Computed values

Q: What does PBEsol give for Sr<sub>3</sub>Tl<sub>13</sub> (space group Im-3m)?
A: The net magnetic moment is 0.00 μB/atom.

Q: What does r²SCAN+rVV10 give for Ca<sub>2</sub>Ag<sub>2</sub>Sn<sub>2</sub>Te<sub>5</sub> (space group P-3m1)?
A: The net magnetic moment is 0.00 μB/atom.

Q: What does r2SCAN give for NiGe<sub>3</sub>P<sub>4</sub> (space group P-43m)?
A: The net magnetic moment is 0.00 μB/atom.

Q: What does r²SCAN+D4 give for GaNH<sub>2</sub> (space group P3m1)?
A: The net magnetic moment is 0.00 μB/atom.

Q: What does HSE06 give for KNbN<sub>2</sub> (space group Pbca)?
A: The net magnetic moment is 0.00 μB/atom.

Q: What does HSE06 give for LiAuTe (space group Cmcm)?
A: The net magnetic moment is 0.00 μB/atom.

Task: estimate the r²SCAN+rVV10 result for NaLi4AuO4 (space group C2/m).
Answer: net magnetic moment 0.00 μB/atom

Q: What does r2SCAN give for LiGeBO<sub>4</sub> (space group I-4)?
A: The net magnetic moment is 0.00 μB/atom.

Q: What does r2SCAN give for KOsO3 (space group Pm-3m)?
A: The net magnetic moment is 0.00 μB/atom.

Q: What does r²SCAN+rVV10 give for Ga2Te3 (space group Imm2)?
A: The net magnetic moment is 0.00 μB/atom.

Task: estimate the r2SCAN result for C15 CaNi<sub>2</sub> (space group Fd-3m) (remark: the magnetic order is undecided).
Answer: net magnetic moment 0.13 μB/atom

Task: estimate the r2SCAN result for Li2CoAl2Si (space group P-3m1).
Answer: net magnetic moment 0.00 μB/atom